* Heusler Ni2HfAl (Fm-3m): r²SCAN resistivity ρ at 300 K 36.4 uOhm cm